[rev-vdW-DF2] ScTl2InCl6 in R3, +3% uniaxial strain along [1-100]: theoretical band-gap energy = 2.60 eV
[HSE06] Ba2RuSe6Sr in I4/m, No. 87 (remark: doubtful): theoretical band-gap energy = 0.74 eV
[LDA] AgCo2Ni3 in P4/mmm, No. 123, -1.5% (001) biaxial strain: theoretical band-gap energy = 0.00 eV
[LC-ωPBE] AlPTeZn in R3m, No. 160: theoretical band-gap energy = 6.41 eV
[PBEsol] Ag2CdGeS2Te2 in Fmm2, No. 42: theoretical band-gap energy = 0.00 eV
[HSE06] GaAlN2 in Pmn21, -1.5% biaxial strain in the (001) plane: theoretical band-gap energy = 4.35 eV
[SCAN+rVV10] tetragonal HfO2, -1.2% (100) biaxial strain: theoretical band-gap energy = 5.19 eV [experiment: unstrained HfO2 (phase not stated): band gap = 5.8 eV (approximate value)]
[PBEsol] CoIr3Sb4Te4 in R3, No. 146, -2.4% (0001) biaxial strain: theoretical band-gap energy = 0.35 eV
[r2SCAN+rVV10] C2N2NiSSe in Cm, No. 8: theoretical band-gap energy = 1.07 eV
[r2SCAN+SOC] KNa2PS4 in I-42m, No. 121: theoretical band-gap energy = 2.97 eV
[PBEsol+D3(BJ)] ordered Ba2Sn0.5Ge0.5Se0.5S3.5 in P1, No. 1: theoretical band-gap energy = 2.09 eV
[r2SCAN+D4] In3Al3NP5 in P3m1, +1.5% uniaxial strain along [1-100], other dimensions held: theoretical band-gap energy = 0.00 eV
[TASK] CdCu2Se5Zn2 in R3m, No. 160: theoretical band-gap energy = 0.00 eV
[r2SCAN+D3(BJ)] Cs2F6NaZn in Fm-3m, No. 225, under 8 GPa: theoretical band-gap energy = 0.00 eV
[LDA] ordered Ba0.5Ca0.5O in P4/mmm, No. 123: theoretical band-gap energy = 1.75 eV
[HISS] Ga5AlN4As2 in P3m1: theoretical band-gap energy = 0.00 eV
[LDA] Au2Sr in Fd-3m, No. 227: theoretical band-gap energy = 0.00 eV
[HSE06] Y2InSc3O6 in C2/m: theoretical band-gap energy = 0.00 eV
[DD-RSH-CAM] ordered Sc0.25In0.25Al0.5N in R-3m, No. 166: theoretical band-gap energy = 3.07 eV
[HSE06] Ta3W in Cmmm, No. 65: theoretical band-gap energy = 0.00 eV
[HSE06] ordered Hf0.5Ti0.5N in I4_1/amd, No. 141: theoretical band-gap energy = 0.00 eV
[DD-r2SCANH] ordered AlTe0.5S0.5 in C2/m, No. 12: theoretical band-gap energy = 2.17 eV
[TM] InBSb2 in P-4m2, +1.6% uniaxial strain along [001]: theoretical band-gap energy = 0.00 eV
[PBEsol] Sc2Se2Te in Immm, No. 71, +1.5% (100) biaxial strain: theoretical band-gap energy = 0.37 eV
[HSE06] Al3Ga2InSb6 in P3m1, No. 156, +2% equibiaxial strain in (11-20), other strain components zero: theoretical band-gap energy = 0.51 eV
[TM] Zr2Ga in I4/mcm: theoretical band-gap energy = 0.00 eV [experiment: band gap = 0 eV (C16, a metal, no gap)]
[HSE06] t-O2Zr, [001] axis strained uniaxially by -1%: theoretical band-gap energy = 5.64 eV [experiment: unstrained O2Zr (tetragonal, P42/nmc): band gap = 5.8 eV]
[HISS] RuCuBi2O6 in R3 (remark: not the ground state; doubtful): theoretical band-gap energy = 1.65 eV
[HISS] RbLiZnS2 in C2/c: theoretical band-gap energy = 4.32 eV
[HSE06] LiRbSe in P4/nmm, No. 129: theoretical band-gap energy = 3.31 eV
[DD-r2SCANH] BrI2Li2Na in I4/mmm, No. 139: theoretical band-gap energy = 6.42 eV
[HSE06] AlCu2Sr2 in Immm, No. 71, fixed Sr2Zn2Al cell: theoretical band-gap energy = 0.00 eV